When orthorhombic B₄BeW₄(013) surface [No. 38] is calculated with DFT (r2SCAN), the surface energy σ is 2.5 J/m².

When monoclinic GaLa₂N₃ [No. 15] is calculated with hybrid DFT (HSE06), the calculated band gap Eg is 2.6 eV.

When monoclinic cobalt monogermanide(311̄) surface (no spin) is calculated with RPBE, the work function φ is 4.4 eV.

We ran hybrid DFT (HSE06) on monoclinic titanium pyrophosphate (TiP₂O₇) [No. 14] and found that its calculated band gap Eg is 4.8 eV.

We ran DFT-PBEsol on trigonal F₂La₂P [No. 164] and found that its formation enthalpy is -2.9 eV per atom.

We ran hybrid DFT (HSE06) on triclinic Co₂Cs₄Mo₂N₇ [No. 2] and found that its calculated band gap Eg is 1.4 eV.

When tetragonal CdGeLi₂O₄ [No. 121] is calculated with HSEsol, the magnetic moment per atom is 0.0 μB/atom.

When tetragonal AsLaSe₄Sr₄ [No. 139] is calculated with r2SCAN+rVV10, the calculated density is 4.85 g cm⁻³, the energy relative to competing phases is 19 meV atom⁻¹ and the E_coh per atom is 4.85 eV per atom.